Simulation summary

In2SeS (space group P63mc) | r²SCAN+D3(BJ) (remark: doubtful: it includes the strain energy of another functional's geometry) | enthalpy of formation: -0.71 eV per atom
InS, sheet, on the lattice of InSe | DFT (PBEsol) | lowest ω<sub>opt</sub>(Γ) (< 0 if imaginary): 42.11 cm-1
orthorhombic NiGe (space group No. 62) | PET-OMat-S (machine-learned potential) | compression modulus: 133 GPa
cubic TiBaO<sub>3</sub>, +2.4% biaxial strain in the (111) plane, other dimensions held | rigid-ion Morse (force field) | E<sub>strain</sub>: 17.77 meV/atom | mean biaxial stress (tension positive): 8.728 GPa
Bi<sub>2</sub>Sc<sub>2</sub>AsCl (space group No. 156), on the lattice of Lu2Bi2AsCl | optB88-vdW | electronic DOS in a window of about ±0.4 eV centered on the Fermi energy: 0.757 states/eV per atom
Sb<sub>2</sub>TaNbTe<sub>8</sub>, freestanding sheet | DFT (PBEsol) | unit cell dimension a: 7.355 Å | lattice constant b: 12.41 Å | mean nearest-neighbour distance: 2.860 Å | thickness t measured between outermost atomic centres: 4.758 Å
Cu<sub>3</sub>TeS<sub>3</sub>Cl (space group No. 160), +1% biaxial strain in the (11-20) plane, other dimensions held | DFT (PBE) (remark: doubtful) | ε<sub>s</sub>: 13.7
ReSSe (space group No. 164) | vdW-DF-cx | enthalpy of formation: -0.28 eV per atom
δ-WN, +3% biaxial strain in the (0001) plane | PET-MAD-S 1.6 (machine-learned potential) (remark: without LO-TO splitting) | maximum zone-center phonon frequency (no LO-TO splitting): 409 cm-1
Al6P4AsSb (space group Cm) | PBE0 | calculated lowest direct bandgap: 2.189 eV
ZrHf<sub>2</sub>SiO<sub>8</sub> (space group No. 119), on the lattice of Hf2TiSiO8 | LAK | calculated VBM–CBM gap: 5.14 eV
strontium hafnium tin oxide Sr<sub>2</sub>HfSnO<sub>6</sub> (space group No. 225) | DFT (PBEsol) | calculated lowest direct bandgap: 4.010 eV
MnFe<sub>2</sub>Ni<sub>3</sub> intermetallic (space group No. 10), -2.25% biaxial strain in the (001) plane, other dimensions held | DFT (PBEsol) (remark: doubtful) | E<sub>strain</sub>: 16.74 meV/atom
Al<sub>2</sub>PSb (space group No. 160) | DFT (PBE) | average volume per atom: 25.2 Å³/atom
Pb<sub>4</sub>S<sub>3</sub>Se (space group No. 123) | DFT (PBE) | calculated VBM–CBM gap: 0.24 eV
NiIrGeSi (space group No. 6) | DFT (PBE) | enthalpy of formation: -0.41 eV per atom